DFT results

HISS predicts that a Ga DB backed by three As atoms near the In0.5Ga0.5As(110)/Al2O3 interface (1.1 Å into the In0.5Ga0.5As from interface 1, the upper (110) face of In0.5Ga0.5As against Al2O3, Fermi level at the VBM of In0.5Ga0.5As, against H2 molecules) (remark: one site in one model; a charge may be bound only by the small cell; not checked against measurements) has an E_f from the H-passivated site, q = -1 of 1.85 eV.
RPBE//rev-vdW-DF2 gives Ti(C2H4)Br3* → TiBr3* + C2H4* on Al-terminated γ-TiAl(110) (remark: the top lies below the separated reactants or products) a transition-state energy relative to the adsorbed reactant of 0.50 eV.
optB88-vdW//rev-vdW-DF2 gives CH2CO on Mo(321) (remark: the same calculation in rev-vdW-DF2 missed its lab check on binding energies) a free energy of adsorption with harmonic vibrational contributions at 200 °C and 10 Pa of -1.54 eV, a free energy of adsorption with harmonic vibrational contributions at 300 °C and 10 Pa of -1.25 eV and a free energy of adsorption with harmonic vibrational contributions at 400 °C and 10 Pa of -0.98 eV.
r2SCAN predicts that a Ga atom (with a share of the trapped electrons; neighbours O at 1.90, 1.90, 2.00 and 2.16 Å; nearest metal In at 2.65 Å; 3.3 Å from the defect) at interstitial H (charge -1; as a hydroxyl; nearest metals Ga at 2.5 Å, Ga at 2.5 Å, Ga at 2.5 Å, In at 2.5 Å and Ga at 3.1 Å) in amorphous In-Ga oxide (In:Ga = 1:1) (remark: such values missed their lab check; a learned potential made the glass; metals trap two of the electrons, and in HSE06 such forms are almost never as stable as charge +1; includes a lasting rearrangement of the glass) has a ⁷¹Ga quadrupole coupling constant (C_Q) of 11.1 MHz and a quadrupole asymmetry parameter η of 0.33.
r²SCAN ΔSCF on r²SCAN+rVV10 geometries gives an N atom (in C4H12NSi; bonded to 2 C and Si) of the adsorbed product of the step N-H* + SiH2(NEt2)2 → N-SiH2(NEt2)* + HNEt2 on β-Si3N4(0001) with 6.0 NH2 and 6.0 NH per nm² (coverage 0.67 per nm²) (remark: not checked against measurements; the product may have lower forms) a core-level N 1s binding-energy shift (relative to N bonded to 2 C and Si in gaseous SiH2(NEt2)2) of -1.00 eV, an initial-state part of the N 1s shift (relative to N bonded to 2 C and Si in gaseous SiH2(NEt2)2) of -0.18 eV and a final-state (screening) part of the N 1s shift (relative to N bonded to 2 C and Si in gaseous SiH2(NEt2)2) of -0.82 eV.
ωB97M-V/SMD//B3LYP-D4 predicts that the aqueous cleavage of the Si-O bond of Si(OH)3-OCH3 (a cluster model of deposited SiO2) by OH⁻ (3 further explicit waters, etchant at 1 mol/L, associative path) (remark: this method missed its lab check) has a Gibbs free energy barrier at 25 °C (largest rise from the reactants or any preceding minimum) of 47.6 kJ/mol, a decadic logarithm of the Eyring–Polanyi rate per bond in s⁻¹ at 25 °C with etchant at 1 mol dm⁻³ of 4.5 and a log_10 of the per-bond second-order Eyring rate constant (M⁻¹ s⁻¹) at 25 °C in the dilute limit of 6.3.
PBEsol predicts that the Sn–vacancy pair moving on the Si sublattice in 4H-SiC (P6_3mc, hexagonal) (path: the lowest for long-range travel within one plane, charge 0) (remark: a rival form or path lies close; not checked against measurements) has a migration volume (positive if pressure raises the barrier) of 11.1 Å3.
HSE06 predicts that a substitutional Si impurity at the Al site adjacent to an Al monovacancy in alpha-Al2O3 (R-3c, rhombohedral) (charge 0, spin 1, about C1 symmetry, nucleus: O with 4 Al at 1.85 to 2.08 Å, 2.3 Å from the atom with the most spin, mean of 2 alike) has a Fermi contact hyperfine coupling a_iso of ¹⁷O of -16.0 MHz, an A_dip(¹⁷O) (A∥ = A_iso + 2A_dip) of -11.5 MHz, a nuclear quadrupole coupling constant of ¹⁷O of 3.38 MHz, a η of 0.69, a Voronoi spin population of the atom of 0.132 electrons and a s-projected spin magnetization within the atom's PAW sphere of 0.005 electrons.
RPBE on rescaled r²SCAN geometries gives the Al–Al solute pair (both atoms on Ru lattice sites) in Ru (P6_3/mmc, hexagonal) (d = 5.05 Å vs 5.06 Å on the ideal lattice, 1 host neighbor in common, 96-site cell) (remark: the same calculation in r2SCAN missed its lab check on indium's pairs in Cu and Ag; the interaction reaches far, so further shells and periodic images may matter) a binding energy E_b (positive values indicate an attractive interaction) of 0.085 eV.
r2SCAN predicts that an O atom (bonded to 1 In, 1 Ga and 1 Zn; 2.81 Å from the defect) at interstitial H (charge -1; as a hydroxyl; nearest metals Zn at 2.5 Å, Zn at 2.5 Å, Ga at 2.7 Å, In at 2.9 Å and Ga at 3.0 Å) in amorphous InGaZnO4 (remark: not checked against measurements; a learned potential made the glass; it may ionize in a larger cell; metals trap two of the electrons, and in HSE06 such forms are almost never as stable as charge +1; without the cell's charged background, about 0.2 eV higher per unit of positive charge; with the core hole its sign may differ) has an initial-state oxygen 1s core-electron binding energy minus its mean value in the film without defects of -0.33 eV and an initial-state oxygen 1s core-electron binding energy minus that of the same atom without the defect of -0.18 eV.
HSE06 (relaxed in HSE06) gives interstitial F in amorphous In-Ga-Zn oxide (In:Ga:Zn = 2:3:1) (at a site where it rests at charge -1 as a fluoride ion, with F bonded to In at 2.22 Å, In at 2.29 Å, Fermi level at the conduction band minimum, against ½F2) (remark: a learned potential made the glass; not checked against measurements; one site in one model) an E_form, charge state -1 of -3.60 eV.
RPBE//rev-vdW-DF2 gives the reaction Ir(Me-amd)(CO)* → Ir(CO)* + Me-amd* on Si-terminated IrSi(011) (axes b < a < c) (Me-amd: N,N'-dimethylacetamidinate) (remark: this method puts whole depositions too far uphill) a reaction energy E_rxn, non-interacting separate adsorbates of -0.30 eV.
transition-state theory on rev-vdW-DF2//r²SCAN+rVV10 predicts that bis(acetylacetonato)dioxomolybdenum adsorbed on a full inhibitor layer of aniline (bound by aniline → C6H6N* + ½ H2; 2.0 per nm²), less one molecule per cell, on W (110), bare (surface cell area 1.48 nm²) (remark: not checked against measurements; with estimated vibrations) has an activation energy of non-dissociative desorption at 250 °C (Arrhenius) of 5.43 eV, a log10 of the first-order rate constant for molecular desorption in s⁻¹ at 150 °C of -41.9, a log10 of the first-order rate constant for molecular desorption in s⁻¹ at 250 °C of -29.5 and a log10 of the first-order rate constant for molecular desorption in s⁻¹ at 350 °C of -21.1.
DD-RSH-CAM predicts that a B interstitial in zinc-blende Ge0.5Si0.5 (remark: this charge state isn't settled) has a nearest-neighbour B–Si distance, charge state -1 of 1.98 Å.
RPBE at r²SCAN's lattice gives a substitutional S impurity at the O site adjacent to a H interstitial in baddeleyite-type HfO2 (charge +3, at a 3-fold site of O, C1 symmetry, local vibrational mode: the 2nd highest of 2, a bend or wag of H across its bond to O) a harmonic frequency ω of 888 cm⁻¹.
HSE06 on r²SCAN geometries predicts that an O atom (bonded to 4 Ga; 2.89 Å from the defect) at an O vacancy holding two H (charge 0; as two H on metals; the missing O was bonded to 3 Ga; nearest metals Ga at 1.6 Å, Ga at 1.8 Å, Ga at 2.7 Å, Ga at 2.8 Å and Ga at 3.4 Å) in amorphous Ga2O3 (remark: such values missed their lab check; a learned potential made the glass) has an electric quadrupole coupling constant C_Q of the O-17 nucleus of -1.69 MHz.
r²SCAN+rVV10 predicts that the reaction [CHO2]* + Ru(tmm)(CO)3 → [CHO2]Ru(tmm)(CO)2* + CO (Ru(tmm)(CO)3 = tricarbonyl(trimethylenemethane)ruthenium) at a full inhibitor layer of HCOOH (bound by HCOOH + OH* → CHO2* + H2O; 1.4 per nm²) on methylated a-SiO2 slab modeling SiOCH, bearing 2.8 Si-CH3 groups and 1.4 OH groups per nm² (surface cell area 1.45 nm²) (remark: an unconfirmed saddle; one patch of a glass that a learned potential made; the slab may have a lower form) has a net Bader charge of the reacting O atom at the TS of -1.20 e, a net Bader charge of the reacting Ru atom at the TS of 0.89 e and a net Bader charge of the reacting C atom at the TS of 1.10 e.
PBEsol gives silicon-doped ZrO2 in the polar Pca2_1 phase, Si on 3.12% of cation sites (σ = 0, Zr31SiO64 SQS (one configuration), monodomain, direction 1 = longest axis, direction 3 = +P defined from the fluorite structure) (remark: not checked against measurements) a piezoelectric tensor element e33 of -1.66 C/m², a piezoelectric tensor element e31 of -1.85 C/m², a piezoelectric tensor element e32 of -1.84 C/m², a piezoelectric tensor element e15 of -0.37 C/m² and a piezoelectric tensor element e24 of 1.20 C/m².
LDA gives polar orthorhombic (Pca21) HfO2 with In on 6.25% of the cation sites and compensating vacancies on 1.56% of the O sites (zero external stress, random alloy modelled by one Hf30In2O63 SQS) (remark: not checked against measurements) a mean optical dielectric constant of 5.12.
vdW-DF2 gives AlMe3 adsorbed on bare θ-TaN(0001), ending in Ta (associative (non-dissociative) adsorption at 1.12 nm⁻²) (remark: the same calculation in r2SCAN+rVV10 missed its lab check; counts from the monomer, though the vapour can be largely dimers; the surface is metastable, as it has a lower form; at best metastable, as a reacted form is lower in r2SCAN+rVV10) an E_ads (negative for stable adsorption) of -1.14 eV.
rev-vdW-DF2 predicts that a supported Rh cluster (6 atoms) on clean TiO2(110) in the rutile structure (lowest-energy geometry found, no chemical reaction with the support) (remark: the same calculation in r2SCAN+rVV10 missed its lab check; depends on the slab's thickness) has an energy per atom to break the cluster up completely into isolated adatoms on the surface of 1.34 eV, a dissociation energy for loss of one atom as an isolated adatom of 1.53 eV, an energy per atom above the bulk-metal reference of 1.92 eV, a mean adsorption energy per atom relative to free atoms (positive = exothermic) of 4.19 eV, a splitting energy into 4-atom + 2-atom adsorbed clusters of 2.19 eV and a splitting energy into 3-atom + 3-atom adsorbed clusters of 3.02 eV.
RPBE//rev-vdW-DF2 predicts that Al(CH3O)I adsorbed on the (110) facet of Al3Ta with Al as the terminating layer (remark: the same calculation in rev-vdW-DF2 missed its lab check) has a formation energy w.r.t. Al(s) + CH4(g) + H2O(g) + HI(g) + H2(g) of -1.31 eV.
r²SCAN+rVV10 predicts that layered hexagonal AlN with Hf donors on 12.5% of the cation sublattice and compensating metal-site vacancies on 4.17% of it, flat layers imposed (zero external stress, random alloy modelled by one Al40Hf6N48 SQS) (remark: not checked against measurements) has a cell parameter a of 3.345 Å and a c-axis length of 4.237 Å.
r²SCAN+rVV10 with PBEsol's Born charges and ε∞ gives anatase-phase TiO2 with 2 Dy substituted for Ti and 1 O atom removed in a cell of 16 formula units (energetically most favorable arrangement found, stress-free cell (P1), referred to ideal anatase axes with a ≤ b, mechanically clamped single-domain response at 0 K) (remark: this method missed its lab check; the anatase cell is probably only metastable; functionals disagree on whether it's polar; seems to include a switch that may be irreversible; the cell is polar, so this may be a frozen ferroelectric's response) an a-axis relative permittivity between −1 and +1 MV/cm of 73.1, a polarization change ΔP along a under 1 MV/cm applied in the dielectrically stiffer sense of 4.23 μC/cm2, a stored energy density at 1 MV/cm along a (stiffer field polarity) of 2.07 J/cm³, a change in a-axis polarization from 0 to 1 MV/cm for the field polarity with the larger response of 8.55 μC/cm2 and an energy storage density at 1 MV/cm along the a axis, in the softer sense of 2.27 J/cm³.
r2SCAN predicts that an In atom (bonded to 5 O; to 6 O without the defect; 2.10 Å from the defect) at an O vacancy holding one H (charge -1; as H on metal; the missing O was bonded to 3 In; nearest metals In at 1.5 Å, In at 2.1 Å, In at 2.4 Å, Zn at 2.4 Å and In at 3.6 Å) in amorphous In-Zn-O with In:Zn = 2:1 (remark: such values missed their lab check, which had only other elements; a learned potential made the glass; it may ionize in a larger cell; metals trap two of the electrons, and in HSE06 such forms are almost never as stable as charge +1; includes a lasting rearrangement of the glass) has a quadrupole coupling constant C_Q of ¹¹⁵In of -275 MHz and a quadrupole asymmetry parameter η of 0.80.
HSE06 on r²SCAN geometries gives an O atom (bonded to 1 In, 1 Ga and 1 Zn; 2.69 Å from the defect) at interstitial H (charge +1; as a hydroxyl; nearest metals Ga at 2.4 Å, Zn at 2.5 Å, Zn at 2.6 Å, Zn at 2.8 Å and Ga at 2.9 Å) in a-InGaZnO (In:Ga:Zn = 1:1:2) (remark: such values missed their lab check; a learned potential made the glass; the sign means little, as η is near 1) an electric quadrupole coupling constant C_Q of the O-17 nucleus of 3.84 MHz.
PBEsol + non-self-consistent spin-orbit coupling on rescaled r²SCAN geometries gives a free-standing 0.59 nm thick (001) film of NbAs (I41md) (4 atomic layers, unlike faces with the top one Nb-terminated, with 8.3 H atoms/nm² adsorbed in an ordered layer on the top face, 300 K, current along the less conductive in-plane <100> axis) (remark: not checked against measurements; functionals differ widely on its moments) a ballistic conductance per unit width for a Fermi level shift of -0.2 eV of 3.29 G₀/nm, a ballistic conductance per unit width for a Fermi level shift of -0.1 eV of 2.97 G₀/nm, a ballistic conductance per unit width for a Fermi level shift of +0.1 eV of 3.29 G₀/nm and a ballistic conductance per unit width for a Fermi level shift of +0.2 eV of 2.03 G₀/nm.
ωB97X-D3(BJ) gives gaseous CCl3I⁺ (doublet, in loosely held pieces, cation of: trichloroiodomethane) a Hirshfeld charge of the carbon atom of 0.14 e, a Hirshfeld charge on each Cl atom of 0.27 e, a Hirshfeld charge of the iodine atom of 0.06 e, a Hirshfeld spin population on the C atom of 0.00, a Hirshfeld spin population ρ_spin of each Cl of 0.00 and a Hirshfeld spin population on the I atom of 1.00.
ωB97X-D3(BJ) gives the reactant complex of the gas-phase reaction HfCl4 + Si(OH)(CH3)(OSiH3)2 → Hf(OSi(CH3)(OSiH3)2)Cl3 + HCl (singlet; second reactant: a molecular model of a silanol beside a methyl; surface modeled: a low-k organosilicate) a hydrogen–chlorine distance for the bond that the reaction forms of 2.63 Å and a H-Cl Mayer bond order (bond formed by the reaction) of 0.00.
r²SCAN+rVV10 predicts that a 4-layer stack of InSe in AbbA BccB AbbA BaaB stacking (site order: bottom to top, uppercase = anion) (remark: not checked against measurements) has an interlayer binding energy E_b per interface of 14.87 meV Å⁻², a potential step (top vacuum minus bottom vacuum) of -1.0 mV and an out-of-plane polarization P_2D (positive upward) of -0.009 pC/m.
B2GP-PLYP-D3(BJ)//ωB97X-D3(BJ) gives the gas-phase dissociative ionization e⁻ + LiMe → Li⁺ + CH3 + 2 e⁻ (remark: not checked against measurements) an E_th (thermochemical, 0 K) of 7.38 eV.
r2SCAN predicts that F at the Mo(110)/TiN(001) coincidence interface (area per solute 0.84 nm², supercell with 12:10 surface cells, rotation angle 26.2°, in-plane strains in TiN of -1.9% and -4.1%) (remark: not checked against measurements; an idealized interface, with no sites tried inside the TiN; the fracture surfaces are metastable) has a surface segregation energy E_seg^surf relative to substitution in bulk Mo, solute on the TiN fracture surface (negative if bound) of -5.74 eV.